Calculated properties

| Compound | Case | Method | Remark | Result |
|---|---|---|---|---|
| aqueous-phase oxidation of SiH(OH)₂-SiH₃ (a model cluster for silicon) by ClO⁻ at the Si-Si bond | 3 additional explicit water molecules, 1 M etchant, stepwise oxidation | DLPNO-CCSD(T)/CBS//B3LYP-D4 plus ωB97M-V/SMD solvation | this method missed its lab check | G(reactant complex) − G(separated reactants) at 25 °C 16.9 kJ/mol; Gibbs energy of activation Δ‡G for TS1 measured from the isolated reactants (formation of the Si-O bond, 25 °C) 37.3 kJ/mol; Gibbs energy of the addition intermediate at 25 °C measured from the isolated reactants 21.0 kJ/mol; Gibbs energy of the second transition state relative to the separated reactants (Si-O forms, Si-Si breaks and O-Cl breaks, 25 °C) 34.7 kJ/mol; ΔGPC relative to isolated reactants (T = 25 °C) -523.0 kJ/mol |
| the aqueous cleavage of the Ga-O bond of Ga(OH)2(H2O)-OZn(OH)(H2O)2 (a cluster model of an oxide of In, Ga, Zn or Sn, such as IGZO or ITO) by H2O2 (keeping its O-O bond) | 3 further explicit waters, etchant at 1 mol/L, a path on which the metal first binds the new group | ωB97M-V/C-PCM//B3LYP-D4 | this method missed its lab check; includes the metal's uptake of water; the metal may hold too few waters; forms with a further bridge, which can be much lower, were left out | G(reactant complex) − G(separated reactants) at 25 °C -21.1 kJ/mol; relative Gibbs energy of TS1 (Ga-O bond forming and H transfer, 25 °C, separated reactants taken as zero) -6.7 kJ/mol; Gibbs energy with respect to the infinitely separated reactants of the intermediate with the bond intact and a new group other than water coordinated to the metal at 25 °C -7.2 kJ/mol; free energy of the second transition state (Ga–O bond breaking) relative to the isolated reactants at 25 °C 21.6 kJ/mol |
| wet-etch step in which H₃PO₄ in water breaks the Ga-P bond of the GaP cluster model Ga(OH)₂(H₂O)-PH₂ | with 1 additional explicit H₂O, etchant 1 mol/L, path beginning with the incoming ligand binding to the metal | r2SCAN-D4/SMD//B3LYP-D4 | this method missed its lab check; includes the metal's uptake of water; the metal may hold too few waters | G(reactant complex) − G(separated reactants) at 25 °C -41.0 kJ/mol; Gibbs energy of activation Δ‡G for TS1 measured from the isolated reactants (formation of the Ga-O bond, 25 °C) -1.6 kJ/mol; Gibbs free energy of the first intermediate (bond intact, new non-water ligand on the metal) relative to the separated reactants at 25 °C -47.0 kJ/mol; ΔG(separated reactants → TS2) at 25 °C with 2 H transfers in TS2 -1.5 kJ/mol; ΔG of the second intermediate vs. separated reactants (bond intact, new ligand other than H2O on the metal, 25 °C) -35.6 kJ/mol; ΔGPC relative to isolated reactants (T = 25 °C) -46.5 kJ/mol |
| Mo–O bond cleavage in MoO₂(OH)-OMoO₂OH (a cluster model of MoO₃) by OH⁻ in aqueous solution | hydrolysis in 1 M etchant with 6 extra explicit solvent waters | LC-ωPBE-D3(BJ)/SMD//B3LYP-D4 | this method missed its lab check; includes the metal's uptake of water; the metal may hold too few waters; forms with a further bridge, which can be much lower, were left out | G(reactant complex) − G(separated reactants) at 25 °C -96.9 kJ/mol; Gibbs free energy of activation for Mo–O bond cleavage at 25 °C relative to the separated reactants -60.6 kJ/mol; ΔGPC relative to isolated reactants (T = 25 °C) -79.1 kJ/mol |